HSE gives Ca on Si's site in 4H-SiC (P63mc) (on the 2a site with 4 C neighbours at a mean 1.88 Å) a nearest-neighbor Ca-C distance (charge state +1) of 2.24 Å, an off-center displacement of Ca (charge state +1) of 0.12 Å, a nearest-neighbor Ca-C distance (charge state 0) of 2.23 Å, an off-center displacement of Ca (charge state 0) of 0.21 Å, a nearest-neighbor Ca-C distance (charge state -1) of 2.23 Å and an off-center displacement of Ca (charge state -1) of 0.17 Å.